Calculated properties

crystal	case	method	remark	result
otherwise H-passivated Si(001)-(2×1) surface	band of the bend of CH bonded to C and Si (the highest in wavenumber of 3 such; one mode per cell) at the reacting site after the step C2H2(g) → C2H2* (at the two atoms of one dimer (bare Si and bare Si)), 2.4 nm² cell	PBEsol	not checked against measurements; the product may have lower forms	infrared intensity (per cell, field normal to the surface) 0.0 km/mol
α-cristobalite SiO2(101) surface with 4.9 single silanol groups per nm²	band of the symmetric Hf-C stretch of CH bonded to two C and Hf (mixed with the skeletal bend at N bonded to two C and Hf; skeletal bend at HfH bonded to five C, N and O; 2 modes per cell) at the reacting site after the step O-Hf(C5H5)(NMe2)2* → O-HfH(C5H5)(NMe2)* + MeN=CH2 (earlier: HfCp(NMe2)3 binds at O-H and loses NMe2 as HNMe2), 1.6 nm² cell	PBEsol	not checked against measurements; the product may have lower forms; less sure, as it couples to atoms that were held; rough, from few k-points	infrared intensity (per cell, summed over both in-plane directions) 26 km/mol